r²SCAN on HSE06 geometries gives technetium on the indium site (TcIn) in bixbyite In2O3 (#206) (charge +3, spin 1/2, on the In site with 6 O at a mean 2.19 Å, about C2 symmetry, nucleus: In with 6 O at 2.10 to 2.39 Å, 3.92 Å from the atom with the most spin, mean of 2 alike) (remark: the isotropic part lacks core polarization) a ¹¹⁵In isotropic hyperfine constant of 14.7 MHz and a ¹¹⁵In dipolar hyperfine coupling T (A∥ = A_iso + 2T) of 0.74 MHz. DFT (r2SCAN) predicts that hexagonal Hf (#194) (in tension along [2-1-10], other stresses relaxed) has an ε_trans (⊥ load, ⊥ [0001]) at ε_axial = +1% of -0.3 %, an ε_trans (⊥ load, ⊥ [0001]) at ε_axial = +2.5% of -0.8 %, an ε_trans (⊥ load, ⊥ [0001]) at ε_axial = +5% of -1.6 %, an ε_trans (⊥ load, ⊥ [0001]) at ε_axial = +6.2% of -2.2 %, an ε_trans (⊥ load, ⊥ [0001]) at ε_axial = +6.9% of -2.5 % and an ε_trans (⊥ load, ⊥ [0001]) at ε_axial = +7.5% of -2.7 %. r²SCAN ΔSCF on r²SCAN+rVV10 geometries gives a surface Hf atom (bonded to H and 6 O; 2.1 Å below the adsorbate-free surface's top heavy atom) beside intact adsorbed AlHMe2 on OH-terminated m-HfO2(-111) (terminal OH: 2.3 nm⁻², bridging OH: 2.3 nm⁻²) (coverage 0.76 per nm²) (remark: its lab check passed, but had no case like this; its calibration, in a metal, may not carry over; a bond of the surface opens; less sure for a transition metal in a compound) a BE(Hf 4f7/2) relative to E_vac of the surface prior to adsorption (single-line experimental calibration) of 21.32 eV. HISS gives an O vacancy near the interface of amorphous Al2O3 on single-layer MoS2 (2.8 Å into the amorphous Al2O3 from interface 2, at a site bonded to 3 Al) (remark: one site in one model; one charge is only metastable; a nearby site is lower; a lower state of another sort isn't counted; includes a wider rearrangement of the stack; a lower structure may be missing; the same calculation in HSE06 missed its lab check) a (+2/+1) charge transition level above the VBM of monolayer MoS2 of 2.55 eV. DFT (r2SCAN) predicts that a chlorine–hydrogen defect pair (Cl_O–H_i) in cubic Cu2O (copper oxide) (#224) (charge 0) has a q_Bader(Cu) for one atom 1.9 Å from the defect center of 0.43 e, a q_Bader(Cu) for one atom 2.2 Å from the defect center of 0.48 e, a q_Bader(Cu) for one atom 2.3 Å from the defect center of 0.48 e, a q_Bader(Cu) for one atom 2.5 Å from the defect center of 0.40 e, a Cu Bader charge (mean of 2 atoms, 3.2 Å from defect centre) of 0.56 e and a q_Bader(O) for one atom 3.5 Å from the defect center of -1.09 e. LAK on r²SCAN geometries predicts that an O atom (bonded to 1 Ga and 2 Zn at 1.82 to 1.93 Å) in amorphous GaZnO_x (Ga/Zn = 1/2) (defect-free, quenched sample 7) (remark: such values missed their lab check; a learned potential made the glass) has a ¹⁷O quadrupolar coupling constant C_Q of 4.70 MHz. ωB97M-V/SMD//B3LYP-D4 with no outer waters predicts that aqueous [Ag(NO3)2(H2O)2]⁻ (roughly seesaw, singlet, ligand bound by 2 O; ligand, in any protonation state: nitrate) has a HOMO energy of -9.752 eV, a lowest virtual orbital energy ε_L (possibly a diffuse state) of 0.489 eV, a continuum solvation energy of -245.1 kJ mol⁻¹ and a dipole moment in the center-of-mass frame of 14.65 D. DFT (r2SCAN) predicts that an O atom (bonded to 2 In and 1 Zn; 2.99 Å from the defect) at an O vacancy holding two H (charge +2; as one H on metal and a hydroxyl; the missing O was bonded to 3 In and 1 Zn; nearest metals In at 2.1 Å, In at 2.2 Å, Zn at 2.7 Å, In at 2.7 Å and Zn at 2.9 Å) in amorphous phase of In-Ga-Zn-O with 3:1:1 cation stoichiometry (remark: such values missed their lab check; a learned potential made the glass) has a ¹⁷O quadrupolar coupling constant C_Q of 4.23 MHz and a η (EFG) of 0.81. DFT (r2SCAN) predicts that an O atom (bonded to 3 Ga; 3.98 Å from the defect) at an O vacancy (charge +2; the missing O was bonded to 1 In and 2 Ga; nearest metals In at 1.8 Å, Ga at 2.2 Å, Ga at 2.5 Å, In at 3.2 Å and Ga at 3.5 Å) in amorphous phase of In-Ga-Zn-O with 1:4:1 cation stoichiometry (remark: not checked against measurements; a learned potential made the glass; includes a lasting rearrangement of the glass; without the cell's charged background, about 0.2 eV higher per unit of positive charge; with the core hole its sign may differ) has an initial-state O 1s core-level shift (CLS) from the mean O binding energy in the defect-free film of -0.03 eV and a change in the atom's initial-state O 1s binding energy on introducing the defect of 0.20 eV. HSE06 on r²SCAN+rVV10 geometries gives orthorhombic Pca2₁ ZrO2 ((011) film at -2% biaxial strain, uniform polarization reversal through the tetragonal structure) a calculated E_g (at the transition state) of 5.8 eV. rev-vdW-DF2 predicts that AlH(CH3) adsorbed on Al/Ni-terminated NiAl(110) precovered with 3.0 (EtCp) per nm² (1.64 nm² cell) (remark: this method missed its lab check on clean surfaces; an adsorbed state may be short-lived; the clean surface's cell may differ in width) has an adsorption energy penalty vs. the clean surface (positive = weaker binding) of 0.43 eV. r²SCAN on HSE06 geometries gives the magnesium–vacancy pair (MgC–VC) in cubic diamond (C) (charge -1, spin 3/2, about C2h symmetry, nucleus: C with 4 C at 1.54 to 1.55 Å, 2.42 Å from the atom with the most spin, mean of 4 alike) (remark: the ground state is unsure; in a test radical the isotropic part was over 25% off the all-electron value) an isotropic ¹³C hyperfine coupling constant of 8.73 MHz and a dipolar ¹³C hyperfine coupling constant T (A∥ = a_iso + 2T) of 1.50 MHz. PBEsol on r²SCAN geometries predicts that the recoil ejection of H from the surface of H/Si(110) (initially one H atop each surface Si) with 4.8 × 10¹⁴ cm⁻² of added HCl (kick along the outward normal to the H atom, which has 1 H-Si bond to the surface and lies 0.81 Å below the highest atom, 1.25 nm² cell at 0 K) (remark: the same calculation in r2SCAN missed its lab check on differences between elements' cohesive energies) has an energy to remove a neutral H atom to infinity without relaxation of 3.80 eV. PBEsol on HSE06 geometries predicts that molybdenum on the silicon site (MoSi) in 3C-CSi (#216) (3C polytype, charge +1, spin 1/2, about D2d symmetry, nucleus: Si with 4 C at 1.88 to 1.89 Å, 5.34 Å from the atom with the most spin, mean of 8 alike) (remark: the isotropic part lacks core polarization) has an isotropic part of the ²⁹Si hyperfine tensor of -2.00 MHz and a silicon-29 dipolar hyperfine coupling constant (A∥ − A_iso)/2 of -0.10 MHz. LAK on r²SCAN geometries gives an O atom (bonded to 1 Ga and 3 Zn; 3.55 Å from the defect) at an O vacancy holding two H (charge +2; as one H on metal and a hydroxyl; the missing O was bonded to 4 Zn; nearest metals Zn at 1.8 Å, Zn at 2.1 Å, Zn at 2.7 Å, Zn at 2.9 Å and Ga at 3.5 Å) in amorphous phase of In-Ga-Zn-O with 1:3:6 cation stoichiometry (remark: such values missed their lab check; a learned potential made the glass) a ¹⁷O quadrupolar coupling constant C_Q of 1.67 MHz. harmonic transition-state theory on rev-vdW-DF2 gives HCOOH* → CHOH* + O* on Ru(0001) precovered with 5.9 Cl/nm² (1.02 nm² cell) (remark: this method missed its lab check on clean surfaces' barriers) a log10(k_f/s⁻¹) at 200 °C of 1.0, a log10(k_f/s⁻¹) at 300 °C of 2.9 and a log10(k_f/s⁻¹) at 400 °C of 4.3.